Calculated properties

Within HSE06, As on Ga's site near the interface of Al2O3 on As-terminated In0.5Ga0.5As(001) (2.2 Å into the In0.5Ga0.5As from interface 2, the lower As-terminated (001) face of In0.5Ga0.5As against Al2O3, at a site bonded to 4 As) (remark: one site in one model; shallow levels aren't counted; includes a wider rearrangement of the stack) is found to have a stable charge state at the VBM of In0.5Ga0.5As of 2 e and a q(E_F = E_CBM), In0.5Ga0.5As of 0.00 e.